Simulation summary

Formula  Space group  Functional  Shear elastic modulus [GPa]  Modulus of elasticity in tension [GPa]
ordered HfSe$_{1.75}$S$_{0.25}$  P3m1, No. 156  r2SCAN+rVV10  25  61